formula  symmetry  system  method  remark  result
Mg3RuRh2Sn3  P-62m  (10-10) surface, 6.5 Å film  HSE06 hybrid DFT  -  calculated band gap 0.00 eV
Ag3Sn intermetallic  P63/mmc  (10-10)-oriented surface, 10.3-Å-thick slab  rev-vdW-DF2  -  work function 4.51 eV
calcium tin oxide Ca6Sn2O  P-3m1  neutral He_i center, periodic cell with 27 atoms  DFT (PBEsol)  -  calculated gap between filled and empty levels 0.000 eV
MgAg3Ga3 intermetallic  R-3  neutral C_i center, periodic cell with 28 atoms  DFT (PBEsol)  -  largest shift of a host atom 1.749 Å
YRh2Zn2 intermetallic  P4/mbm  (100)-oriented surface, 18.0-Å-thick slab  r2SCAN meta-GGA  -  surface energy 1.85 J/m2
Hf2Ta3Nb2C7  R-3m  Zr substituting for Ta (site 1 of 2), 16.7% Zr  r2SCAN meta-GGA  -  density of states within about 0.4 eV of the Fermi level 0.271 states/eV per atom
Ga2Al6P6BiSb  Cm  -  r2SCAN meta-GGA  -  mean distance from Sb to its 4 nearest neighbours 2.587 Å; mean distance from Bi to its 4 nearest neighbours 2.628 Å
Rb3Mn2Br7  I4/mmm  -  PBEsol+DMFT  not the ground state  largest lasting moment of a d shell in the paramagnet 4.862 μB; largest instantaneous moment of a d shell 4.876 μB
FInSe  C2/m  ultrathin sheet, layer count 2  r²SCAN+rVV10  -  calculated smallest direct gap 2.049 eV
Ge3Sn5  Fmm2  -  DFT (PBEsol)  -  density of states within about 0.4 eV of the Fermi level 0.099 states/eV per atom
Co6Cu intermetallic  C2/m  (001)-oriented surface, 14.7-Å-thick slab  HSE06 hybrid DFT  -  density of states within about 0.2 eV of the Fermi level 0.263 states/eV per atom; spin polarisation near the Fermi level -20.42 %; largest spin moment on one atom 2.187 μB
MoSe2Te2W  P-3m1  vanadium substitutional on W, 1 of 6 replaced  HSE06 hybrid DFT  -  calculated widest gap near the Fermi level 0.539 eV; calculated gap between filled and empty levels 0.000 eV